Simulation summary

NbWS<sub>4</sub>, freestanding sheet, in-plane uniaxial ε = +2%, ⊥ shortest lattice translation, other dimensions kept constant by DFT (PBE) -> work function φ 5.92 eV
TiSn<sub>3</sub>S<sub>8</sub> (R-3m, No. 166) by HSEsol -> calculated band gap E<sub>g</sub> 1.26 eV
CuAl (Pm-3m), on the lattice of CuIn by AM05 -> electronic density of states near the Fermi level (within about 0.2 eV) 0.454 states/eV per atom, mean Fermi velocity ⟨v<sub>F</sub>⟩ 9.218 10⁵ m/s
AgAu<sub>3</sub>Cu<sub>2</sub>Sn<sub>2</sub> (Pm, No. 6), under biaxial strain of +1.5% in the (001) plane by DFT (PBE) -> a-axis length 5.591 Å, b-axis lattice constant 4.318 Å, unit-cell edge length c 6.390 Å, density ρ 11.73 g cm⁻³, mean nearest-neighbour distance 2.726 Å, minimum first-shell distance around Ag 2.756 Å
Pd4GeSi (P-6m2) by AM05 (remark: doubtful: it includes the strain energy of another functional's geometry) -> enthalpy of formation -0.50 eV/atom
SbI<sub>4</sub> (Imma, No. 74) by r2SCAN+rVV10 (remark: doubtful) -> electronic density of states near the Fermi level (within about 0.4 eV) 0.677 states/eV per atom
Ba<sub>2</sub>BiNbO<sub>6</sub> (P4/mmm, No. 123), cell parameters taken from Sr<sub>2</sub>BiNbO<sub>6</sub> by DFT (PBEsol) -> electronic density of states near the Fermi level (within about 0.2 eV) 0.133 states/eV per atom
Sr<sub>3</sub>Ti<sub>2</sub>RuO<sub>9</sub> (P4/mmm, No. 123) by r2SCAN+rVV10 -> magnetization M 0.14 μB per atom